First-principles data

compound, symmetry, case, method, remark, result
rutile TiO₂, #136, "Al_Ti center, net spin 2 μB at charge +1 and 1 μB at charge 0", DD-r²SCAN, depends on the cell's size; the host itself traps this carrier about as well, trap level E_t − E_v (+/0) 0.41 eV; trap depth E_c − E_t (+/0) 3.06 eV
InP, -, "Re_In center, net spin 2 μB at charge +2 and 1 μB at charge +1", DFT-HSE06, -, trap level E_t − E_v (2+/+) 0.21 eV; trap depth E_c − E_t (2+/+) 1.14 eV
Ge4SeS3, P-1, "As on S's site, an ordered alloy, on the 2i site with 3 Ge neighbours at a mean 2.44 Å", DD-RSH-CAM, may be too deep; a charge may not be stable; this method missed its lab check, trap level E_t − E_v (+/0) 0.10 eV; trap depth E_c − E_t (+/0) 1.47 eV; trap level E_t − E_v (0/−) 0.27 eV; trap depth E_c − E_t (0/−) 1.31 eV
4H-SiC, P63mc, "B on C's site next to Ga on Si's site, in its lowest form at each charge", DFT-HSE06, the pair may not be bound; not checked against measurements, "trap level E_t − E_v (−/2−) 1.93 eV; pressure coefficient of the (-1/-2) charge transition level with respect to the valence band edge 4 meV/GPa; shift per unit pressure of the (-1/-2) trap depth measured from the conduction band edge, E_C − E_T -2 meV/GPa"
normal spinel Al₂MgO₄, -, Pb_Al center, DFT-HSE06, "spin-orbit coupling matters here, and is left out; the host's gap may be too narrow; this method missed its lab check", trap level E_t − E_v (+/−) 4.03 eV; trap depth E_c − E_t (+/−) 3.15 eV
beta-Si₃N₄, -, "Si_N-B_Si, on the N site with 3 Si neighbours at a mean 1.73 Å, net spin 0 μB at charge 0 and 1 μB at charge -1", HISS, the same atoms are lower as another defect; one charge is never the lowest (negative U); this method missed its lab check, trap level E_t − E_v (0/−) 4.80 eV; trap depth E_c − E_t (0/−) 1.83 eV
beta-Ga₂O₃, -, "Ca_Ga-Be_Ga, in its lowest form at each charge", DFT-r2SCAN, the pair may not be bound; its two charges lie on unlike sites or axes; not checked against measurements, "trap level E_t − E_v (−/2−) 1.06 eV; pressure coefficient of the (-1/-2) charge transition level with respect to the valence band edge 10 meV/GPa; shift per unit pressure of the (-1/-2) trap depth measured from the conduction band edge, E_C − E_T 35 meV/GPa"
orthorhombic Sb₂Se₃, -, "Sn_Sb center, on the 4c site with 5 Se neighbours at a mean 2.84 Å", DD-RSH-CAM, this method missed its lab check, trap level E_t − E_v (+/−) 0.47 eV; trap depth E_c − E_t (+/−) 0.90 eV
Ge atom inserted into amorphous Si₂N₂O, -, mean over cells' lowest sites, DFT-r2SCAN, not checked against measurements; a learned potential made the glass; the guest binds to a flaw of the glass in some cells, trap level E_t − E_v (2+/0) 1.00 eV
c-BAs, -, "Ni_B center, net spin 3 μB at charge 0 and 2 μB at charge -1", DFT-HSE06, -, trap level E_t − E_v (0/−) 0.58 eV; trap depth E_c − E_t (0/−) 1.25 eV
ordered Ga₀.₂₅Al₀.₇₅P, #215, "Cᵢ center, an ordered alloy", DD-RSH-CAM, a lower state may be missing; this method missed its lab check, trap level E_t − E_v (2+/+) 0.30 eV; trap depth E_c − E_t (2+/+) 2.16 eV; trap level E_t − E_v (+/0) 0.90 eV; trap depth E_c − E_t (+/0) 1.56 eV; trap level E_t − E_v (0/−) 1.87 eV; trap depth E_c − E_t (0/−) 0.59 eV
ceria (CeO₂), #225, Re_Ce center, G0W0 from r²SCAN + r²SCAN relaxation energies, "spin-orbit coupling matters here, and is left out; less sure for a partly filled d or f shell; r2SCAN misplaces the host's 4f levels; the host's gap may be too narrow; not converged with the cell's size; not checked against measurements", trap level E_t − E_v (3+/2+) 2.26 eV
monoclinic As2Se3, P21/c, "Au on As's site, on the 4e site with 3 Se neighbours at a mean 2.43 Å", G0W0 from r²SCAN + r²SCAN+rVV10 relaxation energies, "spin-orbit coupling matters here, and is left out; less sure for a partly filled d or f shell; not converged with the cell's size; not checked against measurements", trap level E_t − E_v (−/2−) 1.55 eV
wurtzite AlN, P63mc, "P on N's site, net spin 0 μB at charge +2 and 1 μB at charge +1, in a metastable form at charge +2", DFT-r2SCAN, one charge would lose its carrier to a band; this method missed its lab check, trap level E_t − E_v (2+/+) -0.21 eV; trap depth E_c − E_t (2+/+) 5.12 eV
argutite (GeO₂), -, "Hg_Ge center, net spin 1 μB at charge -1 and 0 μB at charge -2", DD-r²SCAN, -, trap level E_t − E_v (−/2−) 2.93 eV; trap depth E_c − E_t (−/2−) 2.07 eV
α-Al2O3, R-3c, "Ga on Al's site next to La on Al's site, in its lowest form at each charge", DFT-r2SCAN, its two charges lie on unlike sites or axes; not checked against measurements, "trap level E_t − E_v (0/2−) 6.50 eV; pressure coefficient of the (0/-2) charge transition level with respect to the valence band edge 35 meV/GPa; shift per unit pressure of the (0/-2) trap depth measured from the conduction band edge, E_C − E_T 15 meV/GPa"
baddeleyite (ZrO₂), -, "Mn_Zr center, net spin 1 μB at charge +2 and 2 μB at charge +1", DFT-r2SCAN, the spin is unsure; may be a broken-symmetry spin state; one charge would lose its carrier to a band; the host itself traps this carrier about as well; this method missed its lab check, trap level E_t − E_v (2+/+) -0.19 eV; trap depth E_c − E_t (2+/+) 4.34 eV
cassiterite (SnO₂), -, "Ni_Sn center, net spin 0 μB at charge 0 and 1 μB at charge -1, in a metastable form at charge -1", DFT-r2SCAN, this method missed its lab check, trap level E_t − E_v (0/−) 1.08 eV; trap depth E_c − E_t (0/−) 0.70 eV
monoclinic HfO₂, -, "Feᵢ center, net spin 3 μB at charge +1 and 2 μB at charge 0", HISS, this method missed its lab check, trap level E_t − E_v (+/0) 5.60 eV; trap depth E_c − E_t (+/0) 0.98 eV
nickel substituted on the Pt sublattice and paired with a neighbouring Se vacancy in free-standing 1T-PtSe₂ monolayer, -, -, r²SCAN+rVV10, such values missed their lab check, trap level E_t − E_v (−/2−) 2.23 eV; trap depth E_c − E_t (−/2−) -0.66 eV; CTL (-1/-2) w.r.t. vacuum -3.72 eV
ZnO, -, "v_Zn-Ag_Zn, in its lowest form at each charge", HSEsol, not checked against measurements, "trap level E_t − E_v (0/−) 0.60 eV; pressure coefficient of the (0/-1) charge transition level with respect to the valence band edge -9 meV/GPa; shift per unit pressure of the (0/-1) trap depth measured from the conduction band edge, E_C − E_T 23 meV/GPa"
Fe_Pt point defect in suspended monolayer 1T-PtS₂, -, -, r²SCAN+rVV10 + spin-orbit coupling, such values missed their lab check, trap level E_t − E_v (+/0) -0.06 eV; trap depth E_c − E_t (+/0) 2.08 eV; CTL (+1/0) w.r.t. vacuum -6.66 eV; trap level E_t − E_v (0/−) 1.44 eV; trap depth E_c − E_t (0/−) 0.58 eV; CTL (0/-1) w.r.t. vacuum -5.16 eV
LiNbO3-type TaLiO₃, -, Ni_Li center, r²SCAN with HSE06 band edges, less sure for a partly filled d or f shell; the host's gap is unsure; this method missed its lab check, trap level E_t − E_v (+/−) 4.69 eV; trap depth E_c − E_t (+/−) 0.74 eV
Al4Sb3As, P-43m, "interstitial Si, an ordered alloy", DFT-HSE06, "a lower state may be missing; spin-orbit coupling matters here, and is left out; this method missed its lab check", trap level E_t − E_v (2+/0) 1.01 eV; trap depth E_c − E_t (2+/0) 0.41 eV